Computed values

Bi2InO4F [No. 12] was studied in B1WC, where its calculated direct band gap equals 3.413 eV. Sn3S2Se4 [No. 156] was studied in HSE06+D3(BJ), where its calculated direct band gap equals 1.731 eV.